Simulation summary

At the r2SCAN meta-GGA level, the (021) facet of K6PbMgSc4S12 [No. 10] (remark: may be polar) shows an E_surf of 0.44 J/m^2.

According to r2SCAN meta-GGA, AgGa2ZrO6 [No. 13] has a magnetic moment per atom of 0.00 μ_B/atom.

At the r²SCAN+rVV10 level, K7Mg3Os2Ta2O12F9 [No. 129] shows a largest atom-resolved magnetic moment of 1.14 Bohr magnetons, a saturation magnetization of 0.00 T and an energy of the lowest non-ferromagnetic order relative to the ferromagnetic state of -172.5 meV per magnetic atom.

At the r2SCAN meta-GGA level, the (001) facet of Mo3Mn [No. 123] shows an E_surf of 2.44 J/m^2.

At the r2SCAN meta-GGA level, CaMn2Co5 [No. 164] (remark: the magnetic order is undecided) shows a largest atom-resolved magnetic moment of 3.49 Bohr magnetons, a saturation magnetization of 0.00 T, a Fermi-level spin polarization magnitude of 0.00 % and an energy of the lowest non-ferromagnetic order relative to the ferromagnetic state of -1 meV per magnetic atom.

At the r²SCAN+rVV10 level, Sn3O5 [C2/c] shows a theoretical smallest valence-to-conduction band separation at the same k-point of 1.39 eV.

At the r2SCAN meta-GGA level, the (10-1) surface of Al2SiO5 [C2/c] shows an IP of 7.28 eV.

According to r2SCAN meta-GGA, Ti2MoN4 [No. 65] has a magnetic moment per atom of 0.00 μ_B/atom.

At the r²SCAN+U level, ZnMnO2 [No. 122] shows a ρ of 5.05 g/cm^3.

At the r²SCAN+rVV10 level, TcClF3 [No. 2] shows a ρ of 3.61 g/cm^3 and a cohesive energy of 4.11 eV atom⁻¹.

At the r2SCAN meta-GGA level, Fr2TlSb [No. 225] shows a ρ of 6.74 g/cm^3 and an energy relative to competing phases of 262 meV/atom.

At the G0W0@r²SCAN (with r²SCAN's spin-orbit coupling added) level, LiGeTe2 [P-1] shows a theoretical energy of the minimum direct gap above Eg in G₀W₀ with SO coupling of 0.28 eV.

According to r2SCAN meta-GGA, Zr2TiO6 [No. 15] has a volume of 13.4 A^3/atom.

At the r2SCAN meta-GGA level, HfTa2W4 [No. 166] shows a ρ of 16.94 g/cm^3, an energy relative to competing phases of 71 meV/atom, a cohesive energy of 7.80 eV atom⁻¹ and a DOS at EF of 0.41 per eV per atom.

At the r2SCAN meta-GGA level, VCrGe2 [No. 8] shows a volume of 15.7 A^3/atom.

According to r2SCAN meta-GGA, Nb5Mn3 [No. 229] has a volume of 15.1 A^3/atom.